DFT results

At the Boltzmann equation in the hybrid HSE06 level, orthorhombic Sr₂CuCoN₂ in Pmmm (temperature: 300) shows a mean frequency-normalised phonon linewidth at 300 K from HSE06 Boltzmann transport of 1.16 %.
At the Boltzmann equation in the hybrid HSE06 level, rhombohedral Cu₃Mg(OH)₆Cl₂ in R3̄m (temperature: 300) shows a mean frequency-normalised phonon linewidth at 300 K from HSE06 Boltzmann transport of 3.28 % and a relative weight of the Wigner coherence term in κ_lat at 300 K (BTE with the HSE06 hybrid functional) of 6.08 %.
At the Boltzmann equation in the hybrid HSE06 level, zircon GdVO₄ (temperature: 300) shows a mean frequency-normalised phonon linewidth at 300 K from HSE06 Boltzmann transport of 1.91 %.
According to Boltzmann equation in the hybrid HSE06, orthorhombic BaAl₄O₇ in Pnma (temperature: 300) has a mean frequency-normalised phonon linewidth at 300 K from HSE06 Boltzmann transport of 3.05 % and a relative weight of the Wigner coherence term in κ_lat at 300 K (BTE with the HSE06 hybrid functional) of 31.45 %.
According to Boltzmann equation in the hybrid HSE06, monoclinic NiMnSb₂O₆ in C2/c (temperature: 300) has a mean frequency-normalised phonon linewidth at 300 K from HSE06 Boltzmann transport of 2.13 % and a relative weight of the Wigner coherence term in κ_lat at 300 K (BTE with the HSE06 hybrid functional) of 9.21 %.
According to Boltzmann equation in the hybrid HSE06, tetragonal Cd₂AsI in I4̄2d (temperature: 300) has a mean frequency-normalised phonon linewidth at 300 K from HSE06 Boltzmann transport of 10.80 %.
At the Boltzmann equation in the hybrid HSE06 level, triclinic LiMn(PO₄)(OH) in P1̄ (temperature: 300) shows a mean frequency-normalised phonon linewidth at 300 K from HSE06 Boltzmann transport of 2.81 % and a relative weight of the Wigner coherence term in κ_lat at 300 K (BTE with the HSE06 hybrid functional) of 9.63 %.
According to Boltzmann equation in the hybrid HSE06, Ag2HgSnTe4 in I-42m (temperature: 300) has a mean frequency-normalised phonon linewidth at 300 K from HSE06 Boltzmann transport of 5.52 % and a relative weight of the Wigner coherence term in κ_lat at 300 K (BTE with the HSE06 hybrid functional) of 6.26 %.
According to Boltzmann equation in the hybrid HSE06, monoclinic Mn₂Ge₃O₈ in C2/m (temperature: 300) has a mean frequency-normalised phonon linewidth at 300 K from HSE06 Boltzmann transport of 1.78 % and a relative weight of the Wigner coherence term in κ_lat at 300 K (BTE with the HSE06 hybrid functional) of 3.99 %.
According to Boltzmann equation in the hybrid HSE06, monoclinic Ba₃V₄O₁₃ in C2/c has a mean frequency-normalised phonon linewidth at 300 K from HSE06 Boltzmann transport of 9.66 %.
At the Boltzmann equation in the hybrid HSE06 level, trigonal CsK₂Sc(PO₄)₂ in P3̄m1 (temperature: 300) shows a mean frequency-normalised phonon linewidth at 300 K from HSE06 Boltzmann transport of 9.31 %.
According to Boltzmann equation in the hybrid HSE06, double perovskite Ba₂MnWO₆ (temperature: 300) has a mean frequency-normalised phonon linewidth at 300 K from HSE06 Boltzmann transport of 2.47 % and a relative weight of the Wigner coherence term in κ_lat at 300 K (BTE with the HSE06 hybrid functional) of 8.86 %.
At the Boltzmann equation in the hybrid HSE06 level, tetragonal MnIrO₄ in I4₁md (temperature: 300) shows a mean frequency-normalised phonon linewidth at 300 K from HSE06 Boltzmann transport of 0.50 % and a relative weight of the Wigner coherence term in κ_lat at 300 K (BTE with the HSE06 hybrid functional) of 0.00 %.
According to Boltzmann equation in the hybrid HSE06, LaCuOS in P4/nmm (temperature: 300) has a mean frequency-normalised phonon linewidth at 300 K from HSE06 Boltzmann transport of 8.24 %.
According to Boltzmann equation in the hybrid HSE06, tetragonal Sc₂SiTe in I4₁/amd (temperature: 300) has a mean frequency-normalised phonon linewidth at 300 K from HSE06 Boltzmann transport of 1.23 % and a relative weight of the Wigner coherence term in κ_lat at 300 K (BTE with the HSE06 hybrid functional) of 1.69 %.
At the Boltzmann equation in the hybrid HSE06 level, triclinic Hf₂MoO₆ in P1̄ (temperature: 300) shows a mean frequency-normalised phonon linewidth at 300 K from HSE06 Boltzmann transport of 1.34 % and a relative weight of the Wigner coherence term in κ_lat at 300 K (BTE with the HSE06 hybrid functional) of 1.78 %.
At the Boltzmann equation in the hybrid HSE06 level, rhombohedral Ca₃Al₂O₆ in R3 (temperature: 300) shows a mean frequency-normalised phonon linewidth at 300 K from HSE06 Boltzmann transport of 10.87 %.
According to Boltzmann equation in the hybrid HSE06, tetragonal SnVO₄ in I4₁md (temperature: 300) has a mean frequency-normalised phonon linewidth at 300 K from HSE06 Boltzmann transport of 15.38 %.
According to Boltzmann equation in the hybrid HSE06, monoclinic MnCrF₅ in C2/c (temperature: 300) has a mean frequency-normalised phonon linewidth at 300 K from HSE06 Boltzmann transport of 6.78 % and a relative weight of the Wigner coherence term in κ_lat at 300 K (BTE with the HSE06 hybrid functional) of 28.51 %.
According to Boltzmann equation in the hybrid HSE06, orthorhombic SrV₂O₅ in Pmmn (temperature: 300) has a mean frequency-normalised phonon linewidth at 300 K from HSE06 Boltzmann transport of 1.67 % and a relative weight of the Wigner coherence term in κ_lat at 300 K (BTE with the HSE06 hybrid functional) of 4.18 %.
According to Boltzmann equation in the hybrid HSE06, ScAsS in Pnma (temperature: 300) has a mean frequency-normalised phonon linewidth at 300 K from HSE06 Boltzmann transport of 0.90 % and a relative weight of the Wigner coherence term in κ_lat at 300 K (BTE with the HSE06 hybrid functional) of 2.20 %.
At the Boltzmann equation in the hybrid HSE06 level, monoclinic Sr₂CuAs₂O₈ in C2/m (temperature: 300) shows a mean frequency-normalised phonon linewidth at 300 K from HSE06 Boltzmann transport of 2.20 % and a relative weight of the Wigner coherence term in κ_lat at 300 K (BTE with the HSE06 hybrid functional) of 6.00 %.
At the Boltzmann equation in the hybrid HSE06+D3 level, orthorhombic VOCl in Pmmn (temperature: 300) shows a mean frequency-normalised phonon linewidth at 300 K from HSE06 Boltzmann transport of 1.16 % and a relative weight of the Wigner coherence term in κ_lat at 300 K (BTE with the HSE06 hybrid functional) of 0.83 %.
At the Boltzmann equation in the hybrid HSE06 level, MnPd3O6 in Cmmm (temperature: 300) shows a mean frequency-normalised phonon linewidth at 300 K from HSE06 Boltzmann transport of 0.89 % and a relative weight of the Wigner coherence term in κ_lat at 300 K (BTE with the HSE06 hybrid functional) of 0.98 %.
According to Boltzmann equation in the hybrid HSE06, orthorhombic Y₃SbO₇ in Cmcm (temperature: 300) has a mean frequency-normalised phonon linewidth at 300 K from HSE06 Boltzmann transport of 11.16 %.
According to Boltzmann equation in the hybrid HSE06, CuMg5O6 in C2/m has a mean frequency-normalised phonon linewidth at 300 K from HSE06 Boltzmann transport of 1.44 %.
At the Boltzmann equation in the hybrid HSE06 level, scheelite-type KTcO₄ shows a mean frequency-normalised phonon linewidth at 300 K from HSE06 Boltzmann transport of 13.03 %.
According to Boltzmann equation in the hybrid HSE06, CrSbO4 in Cmmm (temperature: 300) has a mean frequency-normalised phonon linewidth at 300 K from HSE06 Boltzmann transport of 0.58 % and a relative weight of the Wigner coherence term in κ_lat at 300 K (BTE with the HSE06 hybrid functional) of 0.29 %.
At the Boltzmann equation in the hybrid HSE06 level, rhombohedral ZnCoFe₄O₈ in R3m (temperature: 300) shows a mean frequency-normalised phonon linewidth at 300 K from HSE06 Boltzmann transport of 2.48 % and a relative weight of the Wigner coherence term in κ_lat at 300 K (BTE with the HSE06 hybrid functional) of 3.79 %.
At the Boltzmann equation in the hybrid HSE06 level, AgCuHgGeTe4 in I-4 (temperature: 300) shows a mean frequency-normalised phonon linewidth at 300 K from HSE06 Boltzmann transport of 4.14 %.
At the Boltzmann equation in the hybrid HSE06 level, monoclinic HfVO₄ in P2/c (temperature: 300) shows a mean frequency-normalised phonon linewidth at 300 K from HSE06 Boltzmann transport of 1.94 % and a relative weight of the Wigner coherence term in κ_lat at 300 K (BTE with the HSE06 hybrid functional) of 5.29 %.
According to Boltzmann equation in the hybrid HSE06, beta-Mn2V2O7 in C2/m has a mean frequency-normalised phonon linewidth at 300 K from HSE06 Boltzmann transport of 10.36 %.